Calculated properties

When a shorted parallel-plate capacitor made of (0001)-oriented WZ Al0.67Sc0.33N and (111)-oriented, titanium-terminated TiN electrodes (8 cation planes thick, ordered alloy with zigzag chains of the rarer cation, rock-salt TiN strained to fit the film, abrupt single-domain model, polarized from bottom to top, with one N vacancy in the layer of cation plane 4 from the bottom, one per 55 Å², neutral cell) is calculated with r2SCAN+rVV10 (remark: not checked against measurements; the electrode is strained by up to 5.6%), the relaxed d_min(vac–Sc) is 2.10 Å and the relaxed d_min(vac–Al) is 1.94 Å.